DFT results

When the reaction Si3H8(g) → Si2H5* + SiH3* (dissociative adsorption) at the two atoms of one dimer (bare Ge and bare Ge) on otherwise Cl-covered Ge(001) with a (2×1) reconstruction (periodic surface cell, 2.56 nm²) is calculated with HSE06-D3(BJ)//r²SCAN+rVV10 (remark: r2SCAN+rVV10 missed its lab check on barriers; one fragment hasn't reached its own site), the forward reaction barrier from the adsorbed state is 0.39 eV and the overall activation energy, largest rise from any state to a later one is 0.39 eV. We ran RPBE//r²SCAN+rVV10 on the reaction O-H* + Co(MeCp)2 → O-Co(MeCp)* + MeCpH (first ligand exchange) on α-cristobalite SiO2(101) with single silanols (one OH per surface Si) at 4.9 per nm² (periodic surface cell, 1.63 nm²) (remark: r2SCAN+rVV10 missed its lab check on barriers; a spin crossing wasn't calculated) and found that its forward reaction barrier from the adsorbed state is 1.19 eV, its transition-state energy relative to the separated reactants is 1.41 eV and its Ea,rev (from an intermediate) is 0.02 eV.